First-principles data

formula & symmetry & functional & volume [Å³ per atom] \\
\hline
Mg3CdO4 & P-43m & PBEsol & 12.9 \\
YInScAlN4 & P2/m, no. 10 & PBE & 11.9 \\
InBiGaAlSb4 & I-4 & PET-MAD-S 1.6 (machine-learned potential) & 34.1 \\
GeSiCSn & P3m1, no. 156 & PET-OMAD-S (machine-learned potential) & 18.3 \\